Calculated properties

Formula  Space group  Method  Result
Sr3ScHf2O9  P-3m1  HSE06 hybrid DFT  largest sphere-integrated O moment magnitude 0.15 Bohr magnetons
rhombohedral CoFe4O8Zn  R3m  HSE06 hybrid DFT  largest sphere-integrated Fe moment magnitude 4.00 Bohr magnetons; largest sphere-integrated Co moment magnitude 2.44 Bohr magnetons; largest sphere-integrated O moment magnitude 0.29 Bohr magnetons
monoclinic Co2NiO6  C2/m  HSE06 hybrid DFT  largest sphere-integrated Co moment magnitude 1.02 Bohr magnetons
monoclinic CoCl2·6H2O  C2/m  HSE06 hybrid DFT  largest sphere-integrated Co moment magnitude 2.63 Bohr magnetons
trigonal Ag2Cs3F9In  P-3m1  HSE06 hybrid DFT  largest sphere-integrated Ag moment magnitude 0.30 Bohr magnetons; largest sphere-integrated F moment magnitude 0.12 Bohr magnetons
MgCoF5  C2/c  HSE06 hybrid DFT  largest sphere-integrated Co moment magnitude 3.18 Bohr magnetons; largest sphere-integrated F moment magnitude 0.14 Bohr magnetons
Sc3CSF  P21/m  HSE06 hybrid DFT  largest sphere-integrated Sc moment magnitude 0.10 Bohr magnetons
trigonal AsBaMoO6  P312  HSE06 hybrid DFT  largest sphere-integrated Mo moment magnitude 0.52 Bohr magnetons
trigonal Cl6MnRbRu  P312  HSE06 hybrid DFT  largest sphere-integrated Mn moment magnitude 4.48 Bohr magnetons; largest sphere-integrated Ru moment magnitude 0.75 Bohr magnetons
Na3Ce3CrO8  R-3m  HSE06 hybrid DFT  largest sphere-integrated Cr moment magnitude 2.55 Bohr magnetons; largest sphere-integrated Ce moment magnitude 0.62 Bohr magnetons
graftonite-type Mn3(PO4)2  P21/c  HSE06 hybrid DFT  largest sphere-integrated Mn moment magnitude 4.22 Bohr magnetons
Li2Cr(CO3)(PO4)  P21  HSE06 hybrid DFT  largest sphere-integrated Cr moment magnitude 2.46 Bohr magnetons
Ba3Mn2WO9  P-3m1  HSE06 hybrid DFT  largest sphere-integrated Mn moment magnitude 3.57 Bohr magnetons
tetragonal CrNbO6V  P4_2nm  HSE06 hybrid DFT  largest sphere-integrated Cr moment magnitude 2.43 Bohr magnetons; largest sphere-integrated V moment magnitude 0.85 Bohr magnetons
monoclinic Au2CoF8  P2_1/c  HSE06 hybrid DFT  largest sphere-integrated Co moment magnitude 2.64 Bohr magnetons
Na2Mn3Cl8  R-3m  HSE06 hybrid DFT  largest sphere-integrated Mn moment magnitude 4.52 Bohr magnetons
triclinic C24H26Co  P-1  HSE06 hybrid DFT  largest sphere-integrated Co moment magnitude 0.91 Bohr magnetons
orthorhombic AlO6Pt2  Pnnm  HSE06 hybrid DFT  largest sphere-integrated O moment magnitude 0.14 Bohr magnetons; largest sphere-integrated Pt moment magnitude 0.13 Bohr magnetons
rhombohedral CoF6Sn  R-3  HSE06 hybrid DFT  largest sphere-integrated Co moment magnitude 2.67 Bohr magnetons
monoclinic Ca2Cl8NaTi  P2/m  HSE06 hybrid DFT  largest sphere-integrated Ti moment magnitude 0.83 Bohr magnetons
triclinic CuF6Se  P-1  HSE06 hybrid DFT  largest sphere-integrated Cu moment magnitude 0.83 Bohr magnetons
Tl2MoF5  C2/c  HSE06 hybrid DFT  largest sphere-integrated Mo moment magnitude 1.73 Bohr magnetons
orthorhombic EuO12SrW4  Pmm2  HSE06 hybrid DFT  largest sphere-integrated Eu moment magnitude 6.83 Bohr magnetons; largest sphere-integrated W moment magnitude 0.27 Bohr magnetons
triclinic iron(II) dithionate  P-1  HSE06 hybrid DFT  largest sphere-integrated Fe moment magnitude 3.48 Bohr magnetons
MnPO4  C2/c  HSE06 hybrid DFT  largest sphere-integrated Mn moment magnitude 3.23 Bohr magnetons
tetragonal cesium tetrafluoromanganate(II)  I4/mmm  HSE06 hybrid DFT  largest sphere-integrated Mn moment magnitude 4.25 Bohr magnetons
RbBa2Cr2Cl11  I4/mmm  HSE06 hybrid DFT  largest sphere-integrated Cr moment magnitude 2.74 Bohr magnetons
cubic BrCu6IO8  Fm-3m  HSE06 hybrid DFT  largest sphere-integrated Cu moment magnitude 0.72 Bohr magnetons
monoclinic Mn3NbO8  Cc  HSE06 hybrid DFT  largest sphere-integrated Mn moment magnitude 3.29 Bohr magnetons
YAu2(SO4)4  C2/m  HSE06 hybrid DFT  largest sphere-integrated Au moment magnitude 0.55 Bohr magnetons
K2ZnNiF6  Fm-3m  HSE06 hybrid DFT  largest sphere-integrated Ni moment magnitude 1.76 Bohr magnetons
orthorhombic Co(H2PO2)Cl·H2O  Pbca  HSE06 hybrid DFT  largest sphere-integrated Co moment magnitude 2.62 Bohr magnetons